Calculated properties

Within LDA, rhombohedral Cd2GaBiO6 (#146) (remark: doubtful: the gap is so narrow that the bands may be crossed or inverted) is found to have a calculated energy gap of 0.04 eV.